When NiPt2B3 (C2/m, no. 12) is calculated with r²SCAN, the enthalpy of formation is -0.17 eV/atom.